DFT results

ThVO<sub>4</sub>Cl (C2/m, no. 12) by HSE06 → calculated band gap 4.02 eV
KC<sub>3</sub>O<sub>4</sub>N<sub>3</sub> (C2/m, no. 12) by r²SCAN → 46 component of the elastic stiffness tensor in Voigt notation -2.0 GPa
SrAu<sub>4</sub>Ga<sub>2</sub>Al (R-3m, no. 166) by r²SCAN (remark: elastically unstable) → mass density 10.7 g/cm3
TaPd<sub>6</sub>Pt (I4/mmm, no. 139) by r²SCAN → mean atomic volume 15.2 Å^3/atom
ZrTi<sub>2</sub>Cu (P4/mmm, no. 123) by r²SCAN → bare Drude plasma energy 2.98 eV, lowest bare plasma energy over all polarisations 2.31 eV, first (lowest) plasmon energy 15.83 eV, −ε<sub>1</sub>/ε<sub>2</sub> at 633 nm 0.17, solar absorptance α<sub>s</sub> (opaque) 37 %, luminous transmittance T<sub>lum</sub> for a 10 nm thin film 21 %
TlFeO3 (Pnma) by r2SCAN+U → 44 component of the elastic stiffness tensor in Voigt notation 78.5 GPa, 55 component of the elastic stiffness tensor in Voigt notation 58.7 GPa, 66 component of the elastic stiffness tensor in Voigt notation 76.7 GPa
Ti<sub>5</sub>Au<sub>2</sub>C<sub>3</sub> (R-3m, no. 166) by r²SCAN → maximum ρλ over the transport axes 19.8 ×10⁻¹⁶ Ω m²
Sc<sub>2</sub>MgPd (P4/mmm, no. 123) by r²SCAN → Im ε<sub>inter</sub> at ħω = 3 eV 7.5, Im ε<sub>inter</sub> at ħω = 5 eV 8.6
C20H14F4O4 (P-1) by r2SCAN+rVV10 → 11 component of the elastic stiffness tensor in Voigt notation 13.1 GPa, 12 component of the elastic stiffness tensor in Voigt notation 9.2 GPa, 13 component of the elastic stiffness tensor in Voigt notation 11.1 GPa, 22 component of the elastic stiffness tensor in Voigt notation 66.6 GPa, 23 component of the elastic stiffness tensor in Voigt notation 19.9 GPa, 33 component of the elastic stiffness tensor in Voigt notation 16.2 GPa
Ca<sub>2</sub>MgIn<sub>6</sub> (P-3m1, no. 164) by r²SCAN → Fermi-level density of states 0.35 per eV per atom
BiAlTeO<sub>6</sub> (P-31c, no. 163) by r²SCAN → electron eff. mass (ab plane) 0.45 mₑ, m<sub>e</sub>*[001] 0.71 mₑ
YbCuSb (P6<sub>3</sub>/mmc, no. 194) by r²SCAN → K<sub>0</sub> 63 GPa
Hg<sub>3</sub>AsSe<sub>4</sub>I (P6<sub>3</sub>mc, no. 186) by r2SCAN+rVV10 → convex hull distance ΔE<sub>hull</sub> 0.0 meV atom⁻¹, cohesion energy 2.20 eV atom⁻¹, mass density 7.16 g/cm3, SOC-corrected formation energy -0.259 eV atom⁻¹
ThCoC<sub>2</sub> (Amm2, no. 38) by r²SCAN → NN C–C separation 1.41 Å, shortest Co–C distance 1.96 Å, shortest Th–C distance 2.74 Å
K<sub>2</sub>PbUSe<sub>4</sub> (P2/m, no. 10) by HSE06 → calculated minimum direct energy gap 2.17 eV
Sc6Zn5Si (Cmmm) by r²SCAN → modulus of rigidity 48.9 GPa, Young's modulus of elasticity 123 GPa, Poisson ratio (ν) 0.26, mass density 4.74 g/cm3, incompressibility K 85.1 GPa, universal anisotropic index 1.5
Ir<sub>2</sub>AuZn<sub>3</sub> (Cmmm, no. 65) by r²SCAN → 44 component of the elastic stiffness tensor in Voigt notation 104 GPa, 55 component of the elastic stiffness tensor in Voigt notation 109 GPa, 66 component of the elastic stiffness tensor in Voigt notation 60.6 GPa
ScOsGe<sub>2</sub> (Pbam, no. 55) by r²SCAN → average QTAIM charge of Sc 1.56 e, average QTAIM charge of Os -0.93 e, average QTAIM charge of Ge -0.32 e
CaSc2Mg (P4mm) by r²SCAN → saturation magnetization 0.13 T, spin polarization ratio at the Fermi level -19 %
Zr<sub>2</sub>TiC<sub>2</sub> (C2/m, no. 12) by r²SCAN → 4d-projected local density of states at the Fermi level per eV per zirconium atom 0.40, 3d-projected local density of states at the Fermi level per eV per titanium atom 0.68, 2p-projected local density of states at the Fermi level per eV per carbon atom 0.083
Mg<sub>2</sub>Pd<sub>3</sub>Sb (P-3m1, no. 164) by r²SCAN → formation energy from the elements -0.65 eV atom⁻¹
Tl<sub>3</sub>Y<sub>2</sub>ScTe<sub>6</sub> (C2/m, no. 12) by r2SCAN+rVV10 → mean atomic volume 33.1 Å^3/atom
RbSnClF2 (Cm) by HSE06 → calculated minimum direct energy gap 4.75 eV, calculated band gap including spin-orbit coupling 4.46 eV, calculated smallest same-k valence-to-conduction gap with SOC 4.68 eV
Ba<sub>3</sub>CaPt (Pm-3m, no. 221) by r²SCAN → average Bader volume of Ba 39.9 Å^3, average Bader volume of Ca 85.0 Å^3, average Bader volume of Pt 43.5 Å^3
SrPt<sub>4</sub>Si<sub>12</sub> (Im-3, no. 204) by r²SCAN → Pt 5d orbital occupancy per atom 8.9, centre of gravity of the occupied Pt 5d states with respect to the Fermi energy -4.22 eV, Si 3p orbital occupancy per atom 2.7, centre of gravity of the occupied Si 3p states with respect to the Fermi energy -3.40 eV
K<sub>5</sub>BaI<sub>6</sub> (C2/m, no. 12) by r2SCAN+rVV10 → shortest Ba–I distance 3.50 Å, shortest K–I distance 3.50 Å
BaSrNi<sub>2</sub>O<sub>6</sub> (P-6m2, no. 187) by r2SCAN+U → EFG V<sub>zz</sub> (Ba) 16.0 ×10²¹ V/m², η<sub>Q</sub>(Ba) 0.00, size of the Ba NMR quadrupolar coupling C<sub>Q</sub> 91.3 MHz, highest nuclear quadrupole resonance frequency of barium 45.6 MHz, EFG V<sub>zz</sub> (Sr) 6.92 ×10²¹ V/m², η<sub>Q</sub>(Sr) 0.00
La<sub>2</sub>Pd<sub>3</sub>AuSn<sub>2</sub> (P3m1, no. 156) by r²SCAN → maximum ρλ over the transport axes 26.3 ×10⁻¹⁶ Ω m²
Cs<sub>2</sub>Tl<sub>3</sub>Pb (C2/c, no. 15) by r²SCAN → average QTAIM charge of Cs 0.69 e, average QTAIM charge of Tl -0.32 e, average QTAIM charge of Pb -0.44 e
Ba<sub>2</sub>PuPoO<sub>6</sub> (C2/m, no. 12) by r2SCAN shifted to the HSE06 gap → calculated absorption onset relative to the band gap 0.67 eV, photon energy hν at the 10 per micron onset of direct absorption 3.25 eV, optical absorption coefficient for vertical transitions at a wavelength of 589 nm 0.00 per μm, maximum theoretical PV efficiency for a 0.5-micrometer-thick absorber (direct absorption only) 2.1 %
Y<sub>2</sub>Ir<sub>4</sub>AlSi<sub>3</sub> (P-4m2, no. 115) by r²SCAN → 11 component of the elastic stiffness tensor in Voigt notation 240 GPa, 12 component of the elastic stiffness tensor in Voigt notation 173 GPa, 13 component of the elastic stiffness tensor in Voigt notation 146 GPa, 33 component of the elastic stiffness tensor in Voigt notation 264 GPa, 44 component of the elastic stiffness tensor in Voigt notation 65.1 GPa, 66 component of the elastic stiffness tensor in Voigt notation 75.6 GPa
Ba2InReO6 (Fm-3m) by HSE06 → calculated minimum direct energy gap 1.40 eV